Calculations on the orthorhombic ZrO₂(210)/orthorhombic Si₂N₂O(100) heterojunction, coincidence cell 3 with r²SCAN+rVV10 with HSE06 band edges yield a VBO (ZrO₂ − Si₂N₂O) of -0.766 eV and a CBO (ZrO₂ − Si₂N₂O) of -1.92 eV.
With HSE06+SOC, we obtain for GaAs0.375Sb0.625/In0.125Al0.875As on In0.1875Ga0.8125As(001) a CBO (In₀.₁₂₅Al₀.₈₇₅As − GaAs₀.₃₇₅Sb₀.₆₂₅) of 0.0164 eV, a VBO (GaAs₀.₃₇₅Sb₀.₆₂₅ − In₀.₁₂₅Al₀.₈₇₅As) of 1.18 eV, a theoretical energy gap of GaAs₀.₃₇₅Sb₀.₆₂₅ of 0.725 eV and a theoretical energy gap of In₀.₁₂₅Al₀.₈₇₅As of 1.92 eV.